Calculated properties

Sb2Se2Te (R-3m) by DD-r2SCANH => calculated largest energy gap near the Fermi level 0.608 eV, calculated occupied-unoccupied gap 0.608 eV